Cd3Mg2S4Se (Cm, monoclinic) | HSE06 | calculated bandgap: 2.74 eV
BeCaHSb (P3m1, trigonal) | r2SCAN | calculated bandgap: 1.60 eV
S2Se4Sn2Zr (P-3m1, trigonal) | LDA (remark: doubtful: the gap is so narrow that the bands may be crossed or inverted) | calculated bandgap: 0.08 eV
InIrPdSc (I-4m2, tetragonal) | HSE06 | calculated bandgap: 0.00 eV
Al3As2InNP (Amm2, orthorhombic) | HSE06 | calculated bandgap: 0.00 eV
Ta4AlSi (I422) | PBEsol | calculated bandgap: 0.00 eV
Mg2NSb (R-3m, rhombohedral) | HSE12+SOC | calculated bandgap: 0.00 eV
CoHfRuSc (F-43m, cubic) | HSE06 | calculated bandgap: 0.00 eV
Cl2I4K2Ti (C2/m, monoclinic), lattice parameters set to K2HfCl2I4 values | HSE06 | calculated bandgap: 1.86 eV
Ge3S2Se (P4/mmm, tetragonal) | r2SCAN | calculated bandgap: 0.00 eV
CsO4RbSc2 (P-6m2, hexagonal) | AM05 | calculated bandgap: 2.65 eV
Co2N (Pnnm, orthorhombic), +1.8% shear, axes [010] and [100] | LDA | calculated bandgap: 0.00 eV
Al3CuGaInO8 (R3m, rhombohedral), -1.5% (0001) biaxial strain | M06 | calculated bandgap: 2.35 eV
NRu2 (P63/mmc, hexagonal) | PBEsol | calculated bandgap: 0.00 eV
ordered InAs0.25Sb0.75 (Pmm2, orthorhombic), +2% (001) biaxial strain | vdW-DF2 | calculated bandgap: 0.00 eV
Ge2W (P6222, hexagonal), lattice parameters set to CrGe2 values | HSE06 (remark: doubtful: the gap is so narrow that the bands may be crossed or inverted) | calculated bandgap: 0.14 eV
MgCd3Te4 (P3m1) | B3PW91 | calculated bandgap: 2.10 eV
AgBa2Cu (R3m, rhombohedral), -2% (11-20) biaxial strain | BEEF-vdW | calculated bandgap: 0.00 eV
Li2MgPbSe3S (P1) | B3LYP | calculated bandgap: 2.14 eV
AgPd6Pt (Fm-3m, cubic), lattice parameters set to PtPd6Cu values | HSE06 | calculated bandgap: 0.00 eV
Hf2SSeSi2 (P4mm, tetragonal), lattice parameters set to Hf2Ge2SeS values | r2SCAN | calculated bandgap: 0.00 eV
In3Ni2Zr (P6/mmm, hexagonal) | HSE06 | calculated bandgap: 0.00 eV
WMo3SSe7 (P3m1), at 3 GPa | GW (G0W0@r2SCAN) | calculated bandgap: 0.89 eV
LaO4Y (Cm, monoclinic) | BLYP | calculated bandgap: 3.24 eV